DFT results

formula  space group  system  method  remark  result
AlCoRhTi  P4mm, #99  (110) facet, thickness t = 8.5 Å  GGA-PBE  doubtful  density of states within about 0.2 eV of the Fermi level 0.373 states/eV per atom
full-Heusler GeLiPd<sub>2</sub>  -  (110) facet, thickness t = 6.4 Å  GGA-PBEsol  -  density of states within about 0.2 eV of the Fermi level 0.453 states/eV per atom
Nb2AsP  Imm2  (010) surface, 5.1 Å film  WC  -  density of states within about 0.2 eV of the Fermi level 0.886 states/eV per atom
TaNb2C3  P-3m1  (10-10) surface, 5.4 Å film  GGA-PBE  -  density of states within about 0.2 eV of the Fermi level 0.356 states/eV per atom
Ca<sub>2</sub>CuO<sub>3</sub>  Immm, #71  (001) facet, thickness t = 12.0 Å  GGA-PBEsol  doubtful  density of states within about 0.2 eV of the Fermi level 0.112 states/eV per atom
AlNbRu<sub>2</sub>  Fm-3m, #225  -  rev-vdW-DF2  -  density of states within about 0.2 eV of the Fermi level 0.076 states/eV per atom
AlV  P4/mmm, #123  -  GGA-PBE  -  density of states within about 0.2 eV of the Fermi level 0.727 states/eV per atom; mean Fermi velocity 3.577 10⁵ m/s
Ge<sub>2</sub>NbTi  Cmmm, #65  (100) facet, thickness t = 7.2 Å  GGA-PBEsol  -  density of states within about 0.2 eV of the Fermi level 0.941 states/eV per atom
HfSnSe4  P2/m  sheet, 1 layer  r²SCAN+D3(BJ)  -  density of states within about 0.2 eV of the Fermi level 0.147 states/eV per atom
CuO<sub>2</sub>Sn  P4mm, #99  two-dimensional structure, 1L nanosheet  optB86b-vdW+U  doubtful  density of states within about 0.2 eV of the Fermi level 0.320 states/eV per atom
MnP-type IrSi  Pnma  (001) surface, 12.6 Å film  GGA-PBE  -  density of states within about 0.2 eV of the Fermi level 0.478 states/eV per atom
AsCu<sub>2</sub>  P4/nmm, #129  -  GGA-PBEsol  -  density of states within about 0.2 eV of the Fermi level 0.359 states/eV per atom
Nb4C3  R3m  (11-20) surface, 6.2 Å film  GGA-PBEsol  -  density of states within about 0.2 eV of the Fermi level 0.762 states/eV per atom
GeSiZr  Fdd2, #43  (010) facet, thickness t = 9.1 Å  GGA-PBE  -  density of states within about 0.2 eV of the Fermi level 0.591 states/eV per atom
BeFeNiSi  -  (110) film, about 8 Å thick, with Zn for the outermost Be  GGA-PBEsol  -  density of states within about 0.2 eV of the Fermi level 0.606 states/eV per atom; spin polarisation near the Fermi level -24.68 %
GaSe  P6<sub>3</sub>/mmc, #194  (10-10) facet, thickness t = 16.3 Å  LDA  -  density of states within about 0.2 eV of the Fermi level 0.298 states/eV per atom